We ran HSE06-D3(BJ)//r²SCAN+rVV10 on the reaction O-H* + SiMe(OMe)3 + MeNH2 → O-SiMe(OMe)2* + MeOH + MeNH2 (first ligand exchange) on SiO<sub>2</sub>(101) (α-cristobalite, 4.9 single silanols/nm²) (1.63 nm² surface cell) and found that its theoretical band gap of the thin slab before the reaction step (surface states included) is 7.75 eV, its energy of the slab's highest occupied state with respect to vacuum prior to reaction is -9.20 eV, its energy of the slab's lowest unoccupied state relative to the vacuum level before reaction is -1.44 eV, its theoretical HOMO–LUMO gap of the thin slab after reaction (including surface states, any gaseous by-product removed) is 7.12 eV, its top of the slab's occupied states referenced to vacuum after the step once any gaseous product has left is -7.97 eV and its slab LUMO energy relative to vacuum after the reaction step (any gaseous product removed) is -0.85 eV.

When the etch step (*Si)(*SiH)Si(OH)2 + H2O(g) → (*Si)Si(OH)3 + *SiH2 (H2O breaking the Si-Si chain bond; once the site has reacted with 1 H2O) on slab of Si(110) whose top-layer atoms are each capped with one H (1.25 nm² supercell) is calculated with r²SCAN+rVV10 (remark: its k-points omit Γ, so the gap may be too wide), the theoretical initial thin-slab band gap including surface states is 2.04 eV, the theoretical band gap of the thin slab at the transition state, including surface states is 1.89 eV and the theoretical HOMO–LUMO gap of the thin slab with the reaction products adsorbed, including surface states is 2.05 eV.

When the etch step (*Ge)2Ge(OH)2 + H2O(g) → (*Ge)Ge(OH)3 + *GeH (H2O breaking the Ge-Ge back bond; once the site has reacted with 1 H2O) on Ge(111), with one H on each top Ge atom (1.25 nm² cell) is calculated with HSE06-D3(BJ)//r²SCAN+rVV10 (remark: its k-points omit Γ, so the gap may be too wide), the theoretical initial thin-slab band gap including surface states is 1.88 eV, the energy of the highest occupied state of the initial slab, referenced to vacuum is -5.02 eV, the slab LUMO energy vs. vacuum before the reaction step is -3.14 eV, the theoretical band gap of the thin slab at the transition state, including surface states is 1.78 eV and the theoretical HOMO–LUMO gap of the thin slab with the reaction products adsorbed, including surface states is 1.87 eV.

We ran r²SCAN+rVV10 on the reaction Zr(NMe2)4 → Zr(NMe2)3* + NMe2* (dissociative adsorption) on bare (-111) surface of monoclinic ZrO<sub>2</sub> (1.33 nm² surface cell) (remark: other bonds change too; the saddle covers only a later part of the step) and found that its theoretical thin-slab band gap including surface states at the transition state is 2.53 eV.

We ran r²SCAN+rVV10 on the reaction O-InMe2* + N2O → O-InMe(OMe)* + N2 (oxidant's insertion; following O-H* + InMe3 → O-InMe2* + CH4; the grafted In is bonded to one O and one OH of the surface) on hydroxylated C-type (bixbyite) In<sub>2</sub>O<sub>3</sub>(111) with 3.4 bridging OH per nm² (1.78 nm² surface cell) and found that its theoretical band gap of the thin slab before the reaction step (surface states included) is 1.70 eV and its theoretical thin-slab band gap including surface states at the transition state is 1.71 eV.

When the etch step *OH + *OH → *O + H2O(g) (H2O forming from OH and a neighbouring OH; once the site has reacted with 2 HCl) on bare β-Ga2O3(010) (1.37 nm² cell) is calculated with HSE06-D3(BJ)//r²SCAN+rVV10 (remark: the initial surface may have a lower form; the surface is metastable, as it has a lower form), the theoretical initial thin-slab band gap including surface states is 3.04 eV, the energy of the highest occupied state of the initial slab, referenced to vacuum is -6.97 eV and the slab LUMO energy vs. vacuum before the reaction step is -3.92 eV.

We ran HSE06-D3(BJ)//r²SCAN+rVV10 on the etch step (*Ge)(*Si)Ge(OH)2 + H2O(g) + H2O(g) → (*Si)Ge(OH)3 + *GeH + H2O(g) (H2O breaking the Ge-Ge back bond, with a second H2O as the proton's relay; once the site has reacted with 1 H2O) on Si0.5Ge0.5(100)-(2×1), with one H on each dimer atom (at the Ge that starts bonded to O at 1.79, O at 1.80, Si at 2.40 and Ge at 2.44 Å, whose 2.44 Å bond breaks, 1.22 nm² cell) (remark: its k-points omit Γ, so the gap may be too wide; one random arrangement of the alloy) and found that its theoretical initial thin-slab band gap including surface states is 2.09 eV, its energy of the highest occupied state of the initial slab, referenced to vacuum is -5.29 eV, its slab LUMO energy vs. vacuum before the reaction step is -3.20 eV, its theoretical band gap of the thin slab at the transition state, including surface states is 1.95 eV, its theoretical HOMO–LUMO gap of the thin slab after the step (including surface states, any gaseous product removed) is 2.22 eV and its top of the slab's occupied states relative to vacuum at the end of the step, with any evolved gas removed is -5.25 eV.

We ran HSE06-D3(BJ)//r²SCAN+rVV10 on the reaction O-H* + O-Ti(OiPr)3* → (O)2Ti(OiPr)2* + iPrOH (later ligand exchange; following O-H* + Ti(OiPr)4 → O-Ti(OiPr)3* + iPrOH; the grafted Ti is bonded to two O and one OH of the surface) on hydroxylated m-HfO<sub>2</sub>(001) slab carrying 7.6 bridging OH groups per square nanometre (1.06 nm² surface cell) and found that its theoretical band gap of the thin slab before the reaction step (surface states included) is 5.36 eV, its energy of the slab's highest occupied state with respect to vacuum prior to reaction is -6.94 eV, its energy of the slab's lowest unoccupied state relative to the vacuum level before reaction is -1.58 eV, its theoretical HOMO–LUMO gap of the thin slab after reaction (including surface states, any gaseous by-product removed) is 4.95 eV, its top of the slab's occupied states referenced to vacuum after the step once any gaseous product has left is -6.88 eV and its slab LUMO energy relative to vacuum after the reaction step (any gaseous product removed) is -1.93 eV.

When the etch step (*C)2(*CH)CH + HCl(g) → (*C)(*CH)CHCl + *CH (HCl breaking the C-C back bond) on H-terminated diamond(100)-(2×1), one H per dimer atom (1.01 nm² supercell) is calculated with HSE06-D3(BJ)//r²SCAN+rVV10 (remark: its k-points omit Γ, so the gap may be too wide), the theoretical initial thin-slab band gap including surface states is 4.62 eV, the energy of the highest occupied state of the initial slab, referenced to vacuum is -5.11 eV, the slab LUMO energy vs. vacuum before the reaction step is -0.49 eV, the theoretical band gap of the thin slab at the transition state, including surface states is 3.00 eV and the theoretical HOMO–LUMO gap of the thin slab with the reaction products adsorbed, including surface states is 4.60 eV.

When the etch step *Mg + *OH + HF(g) → *Mg-F + H2O(g) (HF turning OH into H2O) on MgO(111) after hydroxylation, with a bridging OH density of 13.1 nm⁻² (0.91 nm² supercell) is calculated with HSE06-D3(BJ)//r²SCAN+rVV10 (remark: the saddle may be that of another motion), the theoretical band gap of the thin slab at the transition state, including surface states is 3.82 eV.

When a neutral Bi atom on Si's site in −3.0% biaxially strained Si(001)-2×1 with H termination (2.22 nm² surface cell) is calculated with HSE06-D3(BJ)//r²SCAN+rVV10 (remark: a state is metallic, and so sensitive to the k-mesh; its electronic state is in doubt; its k-points omit Γ, so the gap may be too wide), the theoretical slab band gap including surface states, with Bi in the sixth atomic layer is 0.06 eV and the theoretical gap of the thin slab with its surface states (with Bi in the ninth atomic layer) is 0.07 eV.

When the etch step (*NH)(*O)SiF2 + HF(g) → (*O)SiF3···*NH2 (HF adding across the Si-N back bond, with a neighbouring group of the surface as the proton's relay; once the site has reacted with 1 HF) on amorphous Si<sub>2</sub>N<sub>2</sub>O surface with 1.7 NH<sub>2</sub>/nm², 3.4 OH/nm² and 3.4 NH/nm² (site: Si, initial bonds (Å): F 1.58, F 1.60, O 1.62, N 1.68, cell area (nm²): 1.18) is calculated with r²SCAN+rVV10 (remark: one patch of a glass that a learned potential made; one site of one small amorphous model; the surface is metastable, as it has a lower form), the theoretical initial thin-slab band gap including surface states is 4.40 eV.

When the reaction NH3(g) + CH3* → NH2* + CH4(g) (exchange with a surface group; the molecule's H atom bonds to the surface group's C atom, and the rest of the molecule stays on the surface) at a surface Ga atom on Al<sub>0.5</sub>Ga<sub>0.5</sub>N(0001) with H covering the rest of the surface (H on three top atoms in four, a neighbouring Ga bears H, 1.02 nm² cell) is calculated with HSE06-D3(BJ)//r²SCAN+rVV10 (remark: its k-points omit Γ, so the gap may be too wide; one random arrangement of the alloy), the theoretical band gap of the thin slab before the reaction step (surface states included) is 4.48 eV, the energy of the slab's highest occupied state with respect to vacuum prior to reaction is -8.05 eV, the energy of the slab's lowest unoccupied state relative to the vacuum level before reaction is -3.57 eV, the theoretical HOMO–LUMO gap of the thin slab after reaction (including surface states, any gaseous by-product removed) is 4.53 eV, the top of the slab's occupied states referenced to vacuum after the step once any gaseous product has left is -7.69 eV and the slab LUMO energy relative to vacuum after the reaction step (any gaseous product removed) is -3.16 eV.

When a neutral Sb atom on Si's site in H-covered Si(001)-2×1, strained by +1.5% in its plane (2.44 nm² cell) is calculated with HSE06-D3(BJ)//r²SCAN+rVV10 (remark: its k-points omit Γ, so the gap may be too wide), the theoretical gap of the thin slab with its surface states (with Sb in the top atomic layer, without that site's H) is 1.68 eV, the highest occupied level of the slab (with Sb in the top atomic layer, without that site's H, relative to vacuum) is -5.26 eV and the lowest unoccupied level of the slab (with Sb in the top atomic layer, without that site's H, relative to vacuum) is -3.58 eV.

We ran HSE06-D3(BJ)//r²SCAN+rVV10 on the reaction NH3 → NH2* + H* (dissociative adsorption) on monolayer hexagonal BN (1.35 nm² surface cell) and found that its theoretical band gap of the thin slab before the reaction step (surface states included) is 6.08 eV, its energy of the slab's highest occupied state with respect to vacuum prior to reaction is -7.01 eV, its energy of the slab's lowest unoccupied state relative to the vacuum level before reaction is -0.93 eV, its theoretical thin-slab band gap including surface states at the transition state is 5.41 eV and its theoretical HOMO–LUMO gap of the thin slab with adsorbed reaction products (including surface states) is 5.11 eV.

We ran HSE06-D3(BJ)//r²SCAN+rVV10 on the etch step (*N)2SiF2 + HCl(g) + H2O(g) → (*N)SiClF2 + *NH + H2O(g) (HCl breaking the Si-N back bond, with H2O as the proton's relay; once the site has reacted with 1 HF; the site also has a dative bond to *NH2) on (0001)-oriented β-Si<sub>3</sub>N<sub>4</sub> covered by NH<sub>2</sub> and NH species at respective areal densities of 6.0 and 6.0 per nm² (1.50 nm² supercell) and found that its theoretical initial thin-slab band gap including surface states is 4.39 eV, its energy of the highest occupied state of the initial slab, referenced to vacuum is -5.19 eV, its slab LUMO energy vs. vacuum before the reaction step is -0.80 eV, its theoretical HOMO–LUMO gap of the thin slab after the step (including surface states, any gaseous product removed) is 4.78 eV, its top of the slab's occupied states relative to vacuum at the end of the step, with any evolved gas removed is -5.81 eV and its lowest unoccupied energy level of the slab relative to vacuum after the reaction step and removal of any gaseous product is -1.02 eV.

When the etch step *LaBr2 + HBr(g) → *LaBr2-Br + H (on 1 O), where Br is shared with La (HBr splitting its H-Br bond; once the site has reacted with 2 HBr) on bare hexagonal La2O3(0001) (1.20 nm² cell) is calculated with HSE06-D3(BJ)//r²SCAN+rVV10 (remark: the saddle may be that of another motion), the theoretical band gap of the thin slab at the transition state, including surface states is 4.98 eV.

When the reaction O-SiHCl2* + H2O → O-SiHCl(OH)* + HCl (co-reactant's ligand exchange; following O-H* + SiHCl3 → O-SiHCl2* + HCl; the grafted Si is bonded to one O of the surface) on hydroxylated α-Al2O3(0001), with 15.3 bridging OH per nm² (1.37 nm² cell) is calculated with HSE06-D3(BJ)//r²SCAN+rVV10, the theoretical band gap of the thin slab before the reaction step (surface states included) is 6.11 eV, the energy of the slab's highest occupied state with respect to vacuum prior to reaction is -7.08 eV, the energy of the slab's lowest unoccupied state relative to the vacuum level before reaction is -0.97 eV, the theoretical HOMO–LUMO gap of the thin slab after reaction (including surface states, any gaseous by-product removed) is 6.08 eV, the top of the slab's occupied states referenced to vacuum after the step once any gaseous product has left is -7.19 eV and the slab LUMO energy relative to vacuum after the reaction step (any gaseous product removed) is -1.10 eV.

When the etch step *GaF2 + F2(g) → *GaF2-F + F (on 1 P), where F is shared with Ga (F2 splitting its F-F bond; once the site has reacted with 2 F2) on bare GaP(110) (1.25 nm² cell) is calculated with HSE06-D3(BJ)//r²SCAN+rVV10 (remark: its k-points omit Γ, so the gap may be too wide; the molecule first splits at other atoms; the saddle covers only a later part of the step), the theoretical band gap of the thin slab at the transition state, including surface states is 2.30 eV.

We ran HSE06-D3(BJ)//r²SCAN+rVV10 on a neutral N atom on Si's site in −3.0% biaxially strained Si(001)-2×1 with H termination (2.22 nm² surface cell) (remark: its k-points omit Γ, so the gap may be too wide) and found that its theoretical gap of the thin slab with its surface states (with N in the top atomic layer, without that site's H) is 1.55 eV, its highest occupied level of the slab (with N in the top atomic layer, without that site's H, relative to vacuum) is -5.13 eV and its lowest unoccupied level of the slab (with N in the top atomic layer, without that site's H, relative to vacuum) is -3.58 eV.

When the etch step *Al + *NH2 + HCl(g) + H2O(g) → *Al-Cl + H2O(g) + NH3(g) (HCl turning NH2 into NH3, with H2O as the proton's relay) on AlN(10-10) passivated with a single NH<sub>2</sub> on every outermost Al and a single H on every outermost N (0.93 nm² supercell) is calculated with HSE06-D3(BJ)//r²SCAN+rVV10, the theoretical initial thin-slab band gap including surface states is 4.91 eV, the energy of the highest occupied state of the initial slab, referenced to vacuum is -5.93 eV, the slab LUMO energy vs. vacuum before the reaction step is -1.01 eV, the theoretical HOMO–LUMO gap of the thin slab after the step (including surface states, any gaseous product removed) is 4.84 eV, the top of the slab's occupied states relative to vacuum at the end of the step, with any evolved gas removed is -6.33 eV and the lowest unoccupied energy level of the slab relative to vacuum after the reaction step and removal of any gaseous product is -1.48 eV.

When the etch step *YF2 + *O + HF(g) + HF(g) → *YF2-F + *O-H + HF(g) (HF splitting its H-F bond over YF2 and O, with a second HF as the proton's relay) on fluorinated cubic bixbyite Y<sub>2</sub>O<sub>3</sub>(111) with F density 9.3 nm⁻² (initial-state d(Y–O) = 2.20, 2.22, 2.28, 2.33 Å, d(Y–F) = 2.29, 2.38 Å, 1.94 nm² surface cell) is calculated with HSE06-D3(BJ)//r²SCAN+rVV10 (remark: one edge is a state of the slab's back; the surface has many forms, and lower ones may exist), the theoretical initial thin-slab band gap including surface states is 4.44 eV, the energy of the highest occupied state of the initial slab, referenced to vacuum is -6.30 eV, the slab LUMO energy vs. vacuum before the reaction step is -1.87 eV, the theoretical HOMO–LUMO gap of the thin slab after the step (including surface states, any gaseous product removed) is 4.42 eV, the top of the slab's occupied states relative to vacuum at the end of the step, with any evolved gas removed is -6.63 eV and the lowest unoccupied energy level of the slab relative to vacuum after the reaction step and removal of any gaseous product is -2.20 eV.

We ran r²SCAN+rVV10 on the reaction AlMe2(OiPr) → AlMe(OiPr)* + Me* (dissociative adsorption) on bare TiO<sub>2</sub>(101) in the anatase structure (1.16 nm² surface cell) and found that its theoretical band gap of the thin slab before the reaction step (surface states included) is 2.89 eV, its theoretical thin-slab band gap including surface states at the transition state is 1.97 eV and its theoretical HOMO–LUMO gap of the thin slab with adsorbed reaction products (including surface states) is 1.76 eV.

We ran HSE06-D3(BJ)//r²SCAN+rVV10 on the reaction O-H* + InMe3 → O-InMe2* + CH4 (first ligand exchange) on 4H-SiC(0001) fully terminated by OH on the top-layer Si atoms, one per atom (0.98 nm² surface cell) (remark: on the hexagonally stacked one of this polytype's two terraces) and found that its theoretical band gap of the thin slab before the reaction step (surface states included) is 3.38 eV, its energy of the slab's highest occupied state with respect to vacuum prior to reaction is -6.30 eV, its energy of the slab's lowest unoccupied state relative to the vacuum level before reaction is -2.92 eV, its theoretical thin-slab band gap including surface states at the transition state is 3.38 eV, its theoretical HOMO–LUMO gap of the thin slab after reaction (including surface states, any gaseous by-product removed) is 3.37 eV and its top of the slab's occupied states referenced to vacuum after the step once any gaseous product has left is -6.33 eV.

When the reaction O-H* + O-ZnMe* → (O)2Zn* + CH4 (later ligand exchange; following O-H* + ZnMe2 → O-ZnMe* + CH4; the grafted Zn is bonded to one O and one OH of the surface) on hydroxylated wurtzite ZnO(0001), with 5.6 bridging OH per nm² (1.08 nm² cell) is calculated with HSE06-D3(BJ)//r²SCAN+rVV10 (remark: may be largely strain; the polar slab has an unscreened field), the theoretical HOMO–LUMO gap of the thin slab after reaction (including surface states, any gaseous by-product removed) is 2.71 eV, the top of the slab's occupied states referenced to vacuum after the step once any gaseous product has left is -5.75 eV and the slab LUMO energy relative to vacuum after the reaction step (any gaseous product removed) is -3.04 eV.